Calculated properties

| compound | space group | system | method | remark | result |
|---|---|---|---|---|---|
| aqueous germanium–germanium bond oxidation in the GeH$_2$(GeH$_3$)–GeH$_3$ cluster model of Ge with HO$_2$⁻ as the oxidant | - | 6 additional explicit water molecules, 1 M etchant, single-step oxidation | PBE0-D3(BJ)/SMD//B3LYP-D4 | this method missed its lab check | relative Gibbs energy of the pre-reactive complex (25 °C, separated reactants as zero) 20.4 kJ mol⁻¹; Gibbs energy barrier ΔG‡ from separated reactants, Ge-Ge and O-O rupture with 2 Ge-O bonds formed, 25 °C 115.7 kJ mol⁻¹; relative Gibbs energy of the post-reaction complex (25 °C, separated reactants as zero) -308.5 kJ mol⁻¹ |
| bare Cu(110) surface | - | ordered monolayer of the thiol C6H6S (R-SH → RS* + ½ H2, R = phenyl), 3.72 molecules/nm², 1 per cell | r2SCAN+rVV10 on rev-vdW-DF2 geometries | not checked against measurements; without the metal adatoms that real thiolates bind; a thicker slab binds a little more weakly | SAM formation energy per molecule vs the unfunctionalized surface and gas-phase precursor (negative if exothermic) -2.16 eV |
| monoclinic hafnia | P2$_1$/c | tungsten in an interstitial position, spin state with total moment 0 μB for defect charge +6 and 1 μB for defect charge +5 | HISS | an unsure charge correction | generalised configuration coordinate offset ΔQ between the +6 and +5 charge states 2.31 amu^½ Å; maximum atomic displacement between charge states +6 and +5 0.11 angstrom |
| amorphous Ga2O3 | - | Ga atom (neighbours O at 1.82, 1.84, 1.85 and 1.91 Å; nearest metal Ga at 2.89 Å; 3.97 Å from the defect) at an O vacancy holding one H (charge 0; as H on metal; the missing O was bonded to 3 Ga; nearest metals Ga at 1.8 Å, Ga at 2.3 Å, Ga at 2.8 Å, Ga at 3.1 Å and Ga at 3.6 Å) | r²SCAN | a learned potential made the glass; this form is never the stable one in HSE06 | s-projected atomic spin population (PAW sphere) 0.013 electrons; p-projected spin density integrated over the atomic PAW sphere 0.012 electrons; d-orbital spin population in the atom's PAW sphere 0.001 electrons |
| [TiF$_2$(OH)$_2$(H$_2$O)$_2$]⁻ anion in water | - | geometry: octahedral, multiplicity: 2 | ωB97M-V/SMD//B3LYP-D4 with 12 explicit outer waters | - | total IAO charge on the outer water molecules -0.31 e |
| alpha-quartz germania | P3$_1$21 | substitutional nitrogen impurity at the oxygen site complexed with a substitutional aluminum impurity at the germanium site, charge +1, C1 symmetry, local vibrational mode: the 4th highest of 5 found about its light atoms, in a phonon gap | r²SCAN | - | angle of the mode eigenvector to the crystallographic c axis at the defect's nitrogen atom 80 degrees |
| Pbcn SnO$_2$ (110) slab model (α-PbO$_2$ prototype, 2 cation layers, no substrate) | - | pristine surface, indexed using lattice parameters 4.7, 5.7 and 5.2 Å | r2SCAN+rVV10 | not checked against measurements; the k-mesh can miss a band edge | E$_{vac}$ − E$_{VBM}$ averaged over both surfaces 7.60 eV; electron affinity averaged over both surfaces 5.62 eV; calculated energy band gap (counting any surface states) 1.99 eV |
| TaN (tantalum nitride) | Fm-3m | unsupported 0.88-nm-thick nanosheet with (100) faces, made, 4-atomic-layer-thick film | r²SCAN | - | separation of atomic planes 1 and 2 from the top after relaxation 2.225 angstrom; separation of atomic planes 2 and 3 from the top after relaxation 2.284 angstrom; separation of atomic planes 3 and 4 from the top after relaxation 2.225 angstrom |